Q: What does PET-OMat-S (machine-learned potential) give for Sn3GeO8 [Pmmm]?
A: The mean atomic volume is 11.9 Å³/atom.

Task: estimate the PBEsol result for AsBaHgNa [F-43m, no. 216].
Answer: mean atomic volume 28.2 Å³/atom